Computed values

Q: What does r²SCAN+rVV10 give for La3MgN (Pmmm)?
A: The colour CIELAB (L*) is 79, the colour CIELAB (a*) is 0.00, the colour CIELAB (b*) is 9 and the colour CIELAB (C*) is 9.

Q: What does r2SCAN give for PdYZn (Pnma)?
A: The colour CIELAB (L*) is 79, the colour CIELAB (a*) is 1, the colour CIELAB (b*) is 7 and the colour CIELAB (C*) is 7.

Task: estimate the r2SCAN result for La4Cu2N (I4/mmm).
Answer: colour CIELAB (L*) 78, colour CIELAB (a*) -4, colour CIELAB (b*) 6 and colour CIELAB (C*) 7

Task: estimate the r2SCAN result for Au3Ba2Ge4Pt (P-4m2).
Answer: colour CIELAB (L*) 79, colour CIELAB (a*) -8, colour CIELAB (b*) 10 and colour CIELAB (C*) 13

Task: estimate the r2SCAN result for La8Mg2Zn (C2/m).
Answer: colour CIELAB (L*) 87, colour CIELAB (a*) -1, colour CIELAB (b*) 3 and colour CIELAB (C*) 3

Task: estimate the r2SCAN result for CaCu9La2 (R-3m).
Answer: colour CIELAB (L*) 84, colour CIELAB (a*) 1, colour CIELAB (b*) 5 and colour CIELAB (C*) 6

Q: What does r2SCAN give for Co4Pt5 (I4/mmm)?
A: The colour CIELAB (L*) is 87, the colour CIELAB (a*) is 0.00, the colour CIELAB (b*) is 3 and the colour CIELAB (C*) is 3.

Task: estimate the r2SCAN result for CrFSe2Si (P4/mmm).
Answer: colour CIELAB (L*) 62, colour CIELAB (a*) 11, colour CIELAB (b*) 10 and colour CIELAB (C*) 15